Calculated properties

amorphous InGaZnO$_4$, Zn atom (bonded to 4 O; 3.38 Å from the defect) at an O vacancy (charge +2; the missing O was bonded to 2 Ga and 1 Zn; nearest metals Ga at 2.1 Å, Zn at 2.2 Å, Ga at 2.6 Å, Zn at 3.0 Å and In at 3.2 Å) by LAK on r²SCAN geometries (remark: such values missed their lab check; a learned potential made the glass) → quadrupole coupling C_Q of ⁶⁷Zn 29.9 MHz